DFT results

| Formula | Space group | Case | Functional | Remark | Result |
|---|---|---|---|---|---|
| a free-standing (110) film of 3 cation layers cut from rutile (P42/mnm) GeO2 | - | bare | r²SCAN+rVV10 | not checked against measurements | separation of cation layers 1 and 2 (layer 1 outermost, mean of the two faces) 3.140 angstrom |
| interfacial B in the Mo(110)/Ti-TiN(111) coincidence interface (Ti-terminated TiN) | - | one solute atom per 0.98 nm², matched at 14:13 surface cells, rotated by 0.8°, TiN strained by 0.2% and -2.7% | RPBE | the same calculation in r2SCAN missed its lab check; an idealized interface, with no sites tried inside the TiN | effect of solute on work of separation, per solute atom, Rice-Wang (positive = cohesion-enhancing, negative = embrittling), TiN-side fracture surface carrying the solute 0.79 eV |
| bare Cu(100) surface | - | ordered monolayer of the amine C18H39N (R-NH2 → RNH2*, R = octadecyl) | optB88-vdW on rev-vdW-DF2 geometries | not checked against measurements; a small difference, which magnifies errors | reaction energy per additional molecule as coverage goes from 3.94 to 4.51 nm⁻² (negative if favourable) -2.2 eV |
| amorphous SiO2 slab carrying 4.1 F atoms per nm² of surface | - | etch step (*O)SiF3 + HF(g) + HF(g) → *OH + HF(g) + SiF4(g) (HF breaking the last Si-O back bond, with a second HF as the proton's relay; once the site has reacted with 1 HF), at the Si that starts bonded to F at 1.56, F at 1.57, F at 1.57 and O at 1.61 Å, whose 1.61 Å bond breaks, 1.45 nm² cell | r²SCAN+rVV10 | one patch of a glass that a learned potential made; one site of one small amorphous model; the surface is metastable, as it has a lower form | equilibrium length of the product's new O-H bond 0.96 angstrom |
| (2×1)-reconstructed Si0.5Ge0.5(100) surface with every dimer atom capped by a single H | - | recoil ejection of GeH from the surface, kick 25° from the outward normal at a random open azimuth to the group GeH as a whole, which has 2 Ge-Ge and 1 Ge-Si bonds to the surface and whose Ge lies 1.45 Å below the highest atom, 1.22 nm² cell at 0 K, one trajectory after a recoil of 8.49 eV | r²SCAN molecular dynamics | - | outward normal displacement Δz of GeH at 12.76 fs 0.530 angstrom; outward normal displacement Δz of GeH at 25.32 fs 1.00 angstrom; outward normal displacement Δz of GeH at 42.85 fs 1.53 angstrom; outward normal displacement Δz of GeH at 62.13 fs 2.00 angstrom; outward normal displacement Δz of GeH at 87.62 fs 2.51 angstrom; outward normal displacement Δz of GeH at 119.79 fs 3.00 angstrom |
| Zr(NMe2)4 adsorbed on amorphous Al2O3 with 7.2 OH per nm² | - | coverage 0.45 per nm², intact | r²SCAN+rVV10 | one small patch, and a learned potential made the glass; the surface is metastable, as it has a lower form; at best metastable, as a reacted form is lower in r2SCAN+rVV10 | shortest Zr(adsorbate)-O(surface) bond length 2.55 angstrom; shortest N(adsorbate)-Al(surface) bond length 1.95 angstrom; shortest H-bond distance r(H···N), surface O-H donor 2.04 angstrom; largest Zr-N bond length change, adsorbed minus free molecule 0.262 angstrom; largest C-N bond length change, adsorbed minus free molecule 0.024 angstrom |
| gas-phase reaction W(vtms)(CO)5 → W(vtms)(CO)4 + CO | - | vtms: vinyltrimethylsilane | ωB97M-V//PBE0-D3(BJ) | this method missed its lab check | bond-breaking enthalpy at 298 K 124.9 kJ/mol; Gibbs free energy change of the reaction at 298 K and 1 bar 81 kJ/mol; Gibbs free energy change of the reaction at 500 K and 1 bar 49 kJ/mol; Gibbs free energy change of the reaction at 700 K and 1 bar 18 kJ/mol |
| germanium | - | S at a substitutional site (S_Ge), net spin 0 μB at charge +2 and 1 μB at charge +1 | HISS | such values missed their lab check | PL FWHM (0 K, electron capture, initial charge +2) 0.06 eV; emission bandwidth at 0 K for hole capture by a center of charge +1 0.06 eV |
| amorphous indium gallium zinc oxide with an atomic ratio of In:Ga:Zn = 2:1:2 | - | O atom (bonded to 2 In and 2 Zn; 3.20 Å from the defect) at interstitial H (charge +1; as a hydroxyl; nearest metals Zn at 2.5 Å, Zn at 2.5 Å, Zn at 2.5 Å, In at 2.6 Å and In at 2.7 Å) | HSE06 on r²SCAN geometries | such values missed their lab check; a learned potential made the glass; the structure isn't a minimum in HSE06 | nuclear quadrupole coupling constant C_Q of ¹⁷O -1.49 MHz |
| gas-phase reaction InMe2F → InMeF + Me | - | - | a collision-limit estimate on PBE0-D3(BJ) | not checked against measurements | upper limit of log10 k∞ (k∞ in s⁻¹) at 200 °C -9.7; upper limit of log10 k∞ (k∞ in s⁻¹) at 300 °C -4.8; upper limit of log10 k∞ (k∞ in s⁻¹) at 400 °C -1.4 |
| NH2NH on CH2CHCH2-precovered Rh(111) (3.0 CH2CHCH2/nm²) | - | 1.01 nm² cell | RPBE//rev-vdW-DF2 | the same calculation in rev-vdW-DF2 missed its lab check on clean surfaces | formation energy with NH3(g) and H2(g) as reference states 2.26 eV; shift in adsorption energy vs. the clean surface (positive if weaker) 0.76 eV |
| reaction Mo(PhEt)* + O* → Mo(cyclo[C(CHCH3)CHCHCHCHCH])* + OH* on Mo(111) | - | PhEt: ethylbenzene | harmonic transition-state theory on RPBE//rev-vdW-DF2 | - | log10 of the site-normalized forward rate constant in s⁻¹ at unit coverages, 200 °C 2.1; log10 of the site-normalized forward rate constant in s⁻¹ at unit coverages, 300 °C 3.8; log10 of the site-normalized forward rate constant in s⁻¹ at unit coverages, 400 °C 5.1; lg(k_rev/s⁻¹) at 300 °C, site-normalised, unit coverages 7.0 |
| m-hafnium dioxide | - | Hf vacancy (V_Hf), charge -1, spin 1/2, about C1 symmetry | r²SCAN on HSE06 geometries | the state is in doubt | net unpaired spin on all hafnium atoms combined 0.00 electrons; net unpaired spin on all oxygen atoms combined 1.00 electrons |
| one N atom replacing one O atom in amorphous In-Zn oxide (In:Zn atomic ratio 1:5) | - | at an O site originally bonded to Zn at 1.94 Å, Zn at 1.94 Å, Zn at 2.03 Å, Zn at 2.14 Å, Fermi level at the conduction band minimum, against ½N2 and ½O2 | r²SCAN | a learned potential made the glass; not checked against measurements, and a related check on crystals missed; one site in one model; in a larger cell the conduction band may take its electrons | E_f (q = -1) 4.59 eV |
| hexagonal aluminium nitride | P63mc, hexagonal | P substituting for N at the I2 intrinsic stacking fault on (0001), charge 0 | HSE06 on r²SCAN geometries | not checked against measurements | ΔE_seg (site adjacent to the fault plane, nearest position, negative = segregation favored) -0.293 eV |
| Ru | P63/mmc | O-O pair (interstitial O), 96-site supercell, 2.48 Å apart, sharing 1 host neighbour, each O beside 4 Ru | r²SCAN | not checked against measurements; the interaction reaches far, so further shells and periodic images may matter | binding energy of the complex (positive if association is favoured) 0.071 eV |
| gas-phase dissociative electron attachment e⁻ + AlCpH → AlH⁻ + Cp | - | - | B2GP-PLYP-D3(BJ)//ωB97X-D3(BJ) | not checked against measurements | thermodynamic energy threshold E_thr at 0 K 2.04 eV |
| rhombohedral IGZO | R3m, rhombohedral | Cr on the Zn site (Cr_Zn) | HSE06 | - | Cr–O nearest-neighbour bond length for charge +3 1.67 angstrom; off-centre displacement of the Cr atom at charge +3 0.02 angstrom; Cr–O nearest-neighbour bond length for charge +2 1.79 angstrom; off-centre displacement of the Cr atom at charge +2 0.15 angstrom; Cr–O nearest-neighbour bond length for charge +1 1.91 angstrom; off-centre displacement of the Cr atom at charge +1 0.19 angstrom |
| H2O2-induced oxidation in water of the In–P linkage in an In(OH)2(H2O)–PH2 cluster representing InP | - | 3 further explicit waters, etchant at 1 mol/L, multistep oxidation | DLPNO-CCSD(T)/CBS//B3LYP-D4 plus ωB97M-V/SMD solvation | this method missed its lab check; in ωB97M-V/SMD it lies below a neighboring minimum, so is no barrier from that side; includes the metal's uptake of water; the metal may hold too few waters | G(TS2, 2 H transfers) − G(separated reactants) at 25 °C -292.6 kJ/mol |
| gaseous MnO3 | - | name: manganese trioxide | r²SCAN-D4//ωB97X-D3(BJ) | not checked against measurements; the double hybrid and the other functionals disagree | adiabatic ionization energy (rearranged cation) 11.29 eV; vertical detachment energy of the anion 3.22 eV |
| rutile TiO2 with 1 Sb for Ti and 1 N for O in 8 formula units | - | lowest arrangement found, stress-free, space group Imm2, the ideal rutile cell's axes a ≤ b, single domain at 0 K and fixed strain | r²SCAN+rVV10 with PBEsol's Born charges and ε∞ | this method missed its lab check; functionals disagree on how polar it is; undoped rutile TiO2 comes out much too soft | mean static relative permittivity 127; total (electronic + ionic) dielectric constant along a 110; b-axis static dielectric constant 110; static dielectric constant along c 161 |
| the reaction BC* → B* + C* on Si-terminated NbSi2(10-12) | - | - | rev-vdW-DF2 | this method missed its lab check; the saddle has no imaginary mode on a rigid slab; the surface itself rearranges; the barrier may be too low, as DFT didn't follow the whole path | activation barrier relative to the adsorbed reactant 1.34 eV |
| Ir(111)-(2×2) with 0.25 ML of O in fcc sites | - | Cl atom (in Cl3Si; bonded to Si, and to Ir of the surface) of reacted SiCl4 (split into Cl3Si (on Ir and O) and Cl (on Ir)), coverage 0.98 per nm² | r²SCAN ΔSCF on r²SCAN+rVV10 geometries | its lab check passed, but had no case like this; other products may be lower | Fermi-referenced Cl 2p3/2 XPS binding energy calibrated to a single measured peak 199.36 eV |
| amorphous In-Zn-O with In:Zn = 2:1 | - | O atom (bonded to 3 In at 2.09 to 2.14 Å), defect-free, quenched sample 2 | LAK on r²SCAN geometries | such values missed their lab check; a learned potential made the glass | nuclear quadrupole coupling constant C_Q of ¹⁷O 5.18 MHz |
| amorphous HfF4 | - | reaction Hf* + F* + CH4(g) → Hf(CH3)* + HF(g) at a top Hf atom (originally bonded to 6 F), 1.39 nm² cell | r²SCAN+rVV10 | not checked against measurements; one site of one small amorphous model | energy of reaction for ligand uptake 2.37 eV |
| wurtzite Al0.67Sc0.33N with Be on 18.8% of the cation sites and compensating vacancies on 6.25% of the N sites | - | stress-free, one quasi-random Al23Sc16Be9N45 cell | r²SCAN+rVV10 | this method missed its lab check | ε∞ (E ⊥ c) 5.00; ε∞ (E ∥ c) 5.26 |
| reaction Ni(dmap)2(g) + 2 SiH3Cl(g) → NiSi2(s) + CH3N(CH3)CH2C(CH3)O(g) + CH3CHCH2(g) + CH3NCH2(g) + 2 H2(g) + 2 HCl(g) + H2O(g) | - | dmap: 1-dimethylamino-2-propoxide | CCSD(T) with measured sublimation enthalpies and rev-vdW-DF2's formation energy of the solid | - | ΔH_rxn(298 K) 1.69 eV |
| cubic calcium difluoride | - | Si on the Ca site (Si_Ca) | HSE06 | the host's gap may be too narrow | (0/2+) defect level above the top of the valence band 6.32 eV; (0/2+) defect level below the bottom of the conduction band 3.12 eV; (1−/0) defect level above the top of the valence band 7.89 eV; (1−/0) defect level below the bottom of the conduction band 1.56 eV |
| acac detachment on Al/Sc-terminated Al3Sc(111) (Al(CH3CH(CH2)CH3)(acac) → Al(CH3CH(CH2)CH3) + acac, all species adsorbed) | - | acac: acetylacetonate | rev-vdW-DF2 | DFT didn't follow the whole path | breaking Al-O bond distance at the TS 2.48 angstrom; magnitude of the TS imaginary frequency with the slab atoms held fixed 103 cm⁻¹; transition-state net Bader charge of the adsorbate -2.37 e; ZPE difference between transition state and initial state -0.04 eV |
| hexagonal indium monoarsenide | P63mc, hexagonal | embedded four-layer slab with cubic stacking on (0001), both faces together | PBEsol on r²SCAN geometries | not checked against measurements | fault energy per unit area -63.4 mJ/m² |
| reaction SbS(g) → Sb(g) + S(g) | - | - | ωB97M-V//ωB97X-D3(BJ) | not checked against measurements | bond dissociation energy at 0 K 3.60 eV |
| ionizing electron–Y(SH)3 collision producing Y(SH)2 + SH⁺ + 2e in the gas phase | - | - | CCSD(T)//ωB97X-D3(BJ) | not checked against measurements | thermodynamic energy threshold E_thr at 0 K 14.45 eV |